First-principles data

## RuIr intermetallic [P4/mmm, No. 123], using the NbIr cell parameters
PBEsol results
lowest optical phonon frequency at Γ (imaginary shown as negative): 90.30 cm-1